{"compound": "CaPd(PO4)2", "space_group": "No. 147", "method": "r²SCAN", "mean Bader charge (Ca) [e]": 1.71, "mean Bader charge (Pd) [e]": 1.67, "mean Bader charge (P) [e]": 3.85, "mean Bader charge (O) [e]": -1.39}
{"compound": "Ag3FeO4", "space_group": "I-42m", "method": "r2SCAN+U", "mean Bader charge (Ag) [e]": 0.79, "mean Bader charge (Fe) [e]": 1.80, "mean Bader charge (O) [e]": -1.04}
{"compound": "VCrP", "space_group": "P-62m", "method": "r²SCAN", "mean Bader charge (V) [e]": 1.07, "mean Bader charge (Cr) [e]": 0.45, "mean Bader charge (P) [e]": -1.52}
{"compound": "Ta2Pd4Pt", "space_group": "C2/m", "method": "r²SCAN", "mean Bader charge (Ta) [e]": 1.58, "mean Bader charge (Pd) [e]": -0.56, "mean Bader charge (Pt) [e]": -0.91}
{"compound": "CsTl2Bi2Cl9", "space_group": "P-3m1", "method": "r2SCAN+rVV10", "mean Bader charge (Cs) [e]": 0.89, "mean Bader charge (Tl) [e]": 0.80, "mean Bader charge (Bi) [e]": 1.72, "mean Bader charge (Cl) [e]": -0.66}
{"compound": "KTlAg2I4", "space_group": "No. 23", "method": "r2SCAN+rVV10", "mean Bader charge (K) [e]": 0.84, "mean Bader charge (Tl) [e]": 0.62, "mean Bader charge (Ag) [e]": 0.29, "mean Bader charge (I) [e]": -0.51}
{"compound": "chalcopyrite AgGaS2", "space_group": "I-42d", "method": "r²SCAN", "mean Bader charge (Ag) [e]": 0.44, "mean Bader charge (Ga) [e]": 1.33, "mean Bader charge (S) [e]": -0.89}
{"compound": "ScZrNiRu", "space_group": "No. 47", "method": "r²SCAN", "mean Bader charge (Sc) [e]": 1.52, "mean Bader charge (Zr) [e]": 1.45, "mean Bader charge (Ni) [e]": -1.25, "mean Bader charge (Ru) [e]": -1.72}
{"compound": "Sc5NiPd2", "space_group": "No. 55", "method": "r²SCAN", "mean Bader charge (Sc) [e]": 1.41, "mean Bader charge (Ni) [e]": -2.45, "mean Bader charge (Pd) [e]": -2.29}
{"compound": "Y8PtAs3Se4", "space_group": "R-3m", "method": "r²SCAN", "mean Bader charge (Y) [e]": 1.78, "mean Bader charge (Pt) [e]": -2.33, "mean Bader charge (As) [e]": -1.95, "mean Bader charge (Se) [e]": -1.53}
{"compound": "Y8Ga3Se4S", "space_group": "No. 166", "method": "r²SCAN", "mean Bader charge (Y) [e]": 1.70, "mean Bader charge (Ga) [e]": -1.98, "mean Bader charge (Se) [e]": -1.52, "mean Bader charge (S) [e]": -1.61}
{"compound": "Tl2CdZnF6", "space_group": "No. 123", "method": "r²SCAN", "mean Bader charge (Tl) [e]": 0.89, "mean Bader charge (Cd) [e]": 1.50, "mean Bader charge (Zn) [e]": 1.51, "mean Bader charge (F) [e]": -0.80}
{"compound": "perovskite SmTiO3", "method": "r2SCAN+U", "mean Bader charge (Sm) [e]": 2.17, "mean Bader charge (Ti) [e]": 2.04, "mean Bader charge (O) [e]": -1.40}
{"compound": "Ra2NiF6", "space_group": "No. 139", "method": "r2SCAN+U", "mean Bader charge (Ra) [e]": 1.76, "mean Bader charge (Ni) [e]": 1.47, "mean Bader charge (F) [e]": -0.83}
{"compound": "Ba2TaO4", "space_group": "No. 139", "method": "r²SCAN", "mean Bader charge (Ba) [e]": 1.46, "mean Bader charge (Ta) [e]": 2.67, "mean Bader charge (O) [e]": -1.40}
{"compound": "Ba3LaTi4O12", "space_group": "No. 123", "method": "r2SCAN+U", "mean Bader charge (Ba) [e]": 1.56, "mean Bader charge (La) [e]": 2.18, "mean Bader charge (Ti) [e]": 2.29, "mean Bader charge (O) [e]": -1.34}
{"compound": "Sr2Mg", "space_group": "I4/mmm", "method": "r²SCAN", "mean Bader charge (Sr) [e]": 0.89, "mean Bader charge (Mg) [e]": -1.78}
{"compound": "Y5Rh2Bi", "space_group": "No. 140", "method": "r²SCAN", "mean Bader charge (Y) [e]": 1.40, "mean Bader charge (Rh) [e]": -2.46, "mean Bader charge (Bi) [e]": -2.06}
{"compound": "Ti2MoSn", "space_group": "No. 123", "method": "r²SCAN", "mean Bader charge (Ti) [e]": 1.06, "mean Bader charge (Mo) [e]": -1.07, "mean Bader charge (Sn) [e]": -1.05}
{"compound": "Sn5Sb", "space_group": "No. 191", "method": "r²SCAN", "mean Bader charge (Sn) [e]": 0.06, "mean Bader charge (Sb) [e]": -0.32}
{"compound": "Rb3K2PuO6", "space_group": "No. 12", "method": "r2SCAN+U", "mean Bader charge (Rb) [e]": 0.83, "mean Bader charge (K) [e]": 0.83, "mean Bader charge (Pu) [e]": 2.70, "mean Bader charge (O) [e]": -1.14}
{"compound": "Ca2MgPd3Ge4", "space_group": "No. 115", "method": "r²SCAN", "mean Bader charge (Ca) [e]": 1.43, "mean Bader charge (Mg) [e]": 1.55, "mean Bader charge (Pd) [e]": -0.89, "mean Bader charge (Ge) [e]": -0.43}
{"compound": "Gd5Tc2O12", "space_group": "No. 12", "method": "r²SCAN", "mean Bader charge (Gd) [e]": 2.17, "mean Bader charge (Tc) [e]": 2.13, "mean Bader charge (O) [e]": -1.26}
{"compound": "BaPbGeS4", "space_group": "No. 11", "method": "r2SCAN+rVV10", "mean Bader charge (Ba) [e]": 1.53, "mean Bader charge (Pb) [e]": 1.14, "mean Bader charge (Ge) [e]": 1.42, "mean Bader charge (S) [e]": -1.02}
{"compound": "K2NpPuBr8", "space_group": "P-1", "method": "r2SCAN+U", "mean Bader charge (K) [e]": 0.86, "mean Bader charge (Np) [e]": 2.02, "mean Bader charge (Pu) [e]": 1.97, "mean Bader charge (Br) [e]": -0.71}
{"compound": "C3H6KNO5", "space_group": "No. 14", "method": "r2SCAN+rVV10", "mean Bader charge (K) [e]": 0.89, "mean Bader charge (C) [e]": 1.08, "mean Bader charge (O) [e]": -1.18, "mean Bader charge (N) [e]": -0.76, "mean Bader charge (H) [e]": 0.42}
{"compound": "Sr5Ag2Bi5", "space_group": "No. 12", "method": "r2SCAN+rVV10", "mean Bader charge (Sr) [e]": 1.39, "mean Bader charge (Ag) [e]": -0.45, "mean Bader charge (Bi) [e]": -1.20}
{"compound": "AmI2", "space_group": "P21/c", "method": "r2SCAN+rVV10", "mean Bader charge (Am) [e]": 1.41, "mean Bader charge (I) [e]": -0.70}
{"compound": "C10H16N8O3", "space_group": "I41", "method": "r2SCAN+rVV10", "mean Bader charge (C) [e]": 0.76, "mean Bader charge (H) [e]": 0.30, "mean Bader charge (O) [e]": -1.25, "mean Bader charge (N) [e]": -1.07}
{"compound": "Cu6Zn2Si", "space_group": "No. 12", "method": "r²SCAN", "mean Bader charge (Cu) [e]": -0.07, "mean Bader charge (Zn) [e]": 0.23, "mean Bader charge (Si) [e]": -0.04}
{"compound": "V4CrSi3", "space_group": "No. 140", "method": "r²SCAN", "mean Bader charge (V) [e]": 0.81, "mean Bader charge (Cr) [e]": 0.33, "mean Bader charge (Si) [e]": -1.19}
{"compound": "TaRu3", "space_group": "Pnma", "method": "r²SCAN", "mean Bader charge (Ta) [e]": 1.26, "mean Bader charge (Ru) [e]": -0.42}